Simulation summary

We ran GGA-PBEsol on hexagonal TiN (titanium(III) nitride) in P63/mmc (-2% [11-20] uniaxial strain) and found that its density of states within about 0.2 eV of the Fermi energy is 0.577 states/eV per atom, its energy difference ΔE with respect to the unstrained lattice is 5.758 meV/atom and its uniaxial stress (tension positive) is -9.359 GPa.

We ran DFT-LDA on tetragonal CoNiPtSi6 in I4mm (external pressure of 6 GPa) and found that its density of states within about 0.2 eV of the Fermi energy is 0.136 states/eV per atom.

We ran PBE+D3(BJ) on tetragonal Al2Pb in I4/mmm and found that its density of states within about 0.2 eV of the Fermi energy is 0.468 states/eV per atom and its mean Fermi speed is 11.31 10⁵ m/s.

We ran vdW-DF-cx on trigonal C4Hf3Nb3 in P3m1 and found that its density of states within about 0.2 eV of the Fermi energy is 0.619 states/eV per atom.

We ran LAK on cubic Hg3P2 (mercuric phosphide) in Pn-3m and found that its density of states within about 0.2 eV of the Fermi energy is 0.328 states/eV per atom.

When hexagonal FePd9 in P-6m2 (in the FeCo9 lattice) is calculated with GGA-PBE, the density of states within about 0.2 eV of the Fermi energy is 1.349 states/eV per atom, the spin polarization P close to the Fermi level is 9.97 % and the maximum local spin moment is 2.366 μB.

When orthorhombic CNb2Si in Pmmn is calculated with GGA-PBEsol, the density of states within about 0.2 eV of the Fermi energy is 0.551 states/eV per atom.

We ran revTPSS on HfTa3N4 in R-3m and found that its density of states within about 0.2 eV of the Fermi energy is 0.357 states/eV per atom.

When monoclinic Li4Mg in C2/m is calculated with rev-vdW-DF2, the density of states within about 0.2 eV of the Fermi energy is 0.483 states/eV per atom.

We ran r²SCAN on trigonal CMoNNb in P3m1 (-1.2% equibiaxial strain in (0001)) and found that its density of states within about 0.2 eV of the Fermi energy is 0.261 states/eV per atom.

When tetragonal BiCe2O2 in I4/mmm (+3% equibiaxial strain in (100)) is calculated with GGA-PBE, the density of states within about 0.2 eV of the Fermi energy is 2.421 states/eV per atom, the spin polarization P close to the Fermi level is 91.09 % and the maximum local spin moment is 0.591 μB.

When rhombohedral ordered Si0.5Ge0.3Sn0.2 in R3m (+2.4% axial strain along [0001] at fixed cross-section) is calculated with optB86b-vdW, the density of states within about 0.2 eV of the Fermi energy is 0.049 states/eV per atom.

When hexagonal LaTm in P-6m2 (sheared by +3.38% between the [1-100] and [11-20] axes) is calculated with GGA-PBE, the density of states within about 0.2 eV of the Fermi energy is 4.577 states/eV per atom, the mean Fermi speed is 0.893 10⁵ m/s, the spin polarization P close to the Fermi level is -70.08 %, the maximum local spin moment is 1.254 μB, the energy difference ΔE with respect to the unstrained lattice is 1.314 meV/atom and the τ is 0.348 GPa.

When Be2Hf2AlSb in P-6m2 (-0.8% biaxial strain in the (0001) plane) is calculated with rVV10, the density of states within about 0.2 eV of the Fermi energy is 0.143 states/eV per atom.

We ran GGA-PBE on tetragonal Au2Ga5 in I4/mmm (external pressure of 8 GPa) and found that its density of states within about 0.2 eV of the Fermi energy is 0.339 states/eV per atom.

We ran PW91 on hexagonal As2CCa3Ti in P-6m2 and found that its density of states within about 0.2 eV of the Fermi energy is 0.557 states/eV per atom, its spin polarization P close to the Fermi level is 4.93 % and its maximum local spin moment is 0.570 μB.